Crystal & Space group & System & Method & Average Al–Si bond length (2 bonds of the defect Al, 64-site supercell, single k-point) [Å] \\
\hline
diamond cubic Si & Fd-3m & Al on Si's site next to interstitial Fe, charge +1, Cs symmetry & PBEsol at r2SCAN's lattice & 2.410 \\